DFT results

Formula & Space group & System & Method & Remark & Result \\
\hline
In$_2$SeTe$_2$ & Cc & - & r²SCAN+rVV10 & without LO-TO splitting & highest phonon wavenumber at q = 0 (without LO–TO splitting) 223 cm-1 \\
As$_2$BaCaMg & Cmc2$_1$ & - & r²SCAN & signs depend on the cell's orientation & second-order non-linear optical coefficient d33 -32.7 pm/V; second-order non-linear optical coefficient d31 -7.97 pm/V; second-order non-linear optical coefficient d32 2.71 pm/V \\
samarium orthoborate (SmBO$_3$) & P$\bar{1}$ & - & r²SCAN & - & rms vibrational amplitude of samarium along a single axis at T = 298 K 0.068 angstrom; rms vibrational amplitude of boron along a single axis at T = 298 K 0.075 angstrom; rms vibrational amplitude of oxygen along a single axis at T = 298 K 0.091 angstrom \\
iridium sesquiselenide (Ir$_2$Se$_3$) & R$\bar{3}$c & - & r²SCAN & - & ω$_{LO}$,max 268 cm-1 \\
Cu$_2$HgS$_2$Se$_2$Si & C2 & T = 300 K & r²SCAN & - & median free path of the heat carriers 56 nm; median group velocity of heat-carrying phonons 2.0 km/s; median phonon scattering time for heat-carrying modes 30 ps \\
CrLa$_2$O$_6$Zn & P$\bar{1}$ & - & r²SCAN+U and HSE06 & - & optical dielectric constant 5.17; lattice contribution to the static dielectric constant 31.0; refractive index 2.27; birefringence 0.116; normal-incidence reflectivity from ε$_∞$ 0.152; electronic polarizability α$_e$ 16.6 Å³ per formula unit \\
stannic sulfite (Sn(SO$_3$)$_2$) & P2$_1$/c & p-type carriers & r²SCAN + SOC & - & Seebeck coefficient at 900 K and a carrier concentration of 1e+18 cm⁻³ 746 μV/K; Seebeck coefficient at 900 K and a carrier concentration of 1e+19 cm⁻³ 548 μV/K; Seebeck coefficient at 900 K and a carrier concentration of 1e+20 cm⁻³ 350 μV/K; Seebeck coefficient at 900 K and a carrier concentration of 1e+21 cm⁻³ 161 μV/K \\
Rb2(OH)Br & P21/m & holes & HSE06 + SOC & The holes are so heavy that they may hop rather than move in bands, which the calculation assumes & Seebeck coefficient at 600 K and a carrier concentration of 1e+18 cm⁻³ 840 μV/K; Seebeck coefficient at 600 K and a carrier concentration of 1e+19 cm⁻³ 641 μV/K; Seebeck coefficient at 600 K and a carrier concentration of 1e+20 cm⁻³ 444 μV/K; Seebeck coefficient at 600 K and a carrier concentration of 1e+21 cm⁻³ 250 μV/K \\
barytocalcite barium calcium carbonate & - & - & r²SCAN & - & static dielectric constant ε$_0$ 8.4 \\
CrN$_4$Zn$_3$ & Pmn2$_1$ & - & r²SCAN & - & average on-site force constant of Zn 146 N/m; average on-site force constant of Cr 659 N/m; average on-site force constant of N 268 N/m \\
AsFO$_4$Sn & Pnma & - & r²SCAN & - & c$_V$(298 K) 0.465 J/g·K \\
Nb$_3$O$_6$Zr & R$\bar{3}$ & - & r²SCAN + SOC & The undoped crystal's own electrons and holes change the coefficient by 10 μV/K or more up to 10¹⁸ per cm³ at 900 K, and the second set's often at heavier doping and lower temperature too. Those values hang on the gap, and on giving electrons and holes the same relaxation time. r2SCAN usually makes a gap too narrow. HSE06 gives these bands a gap of 1.93 eV & S (undoped, 600 K) 299 μV/K; S (undoped, 900 K) 191 μV/K \\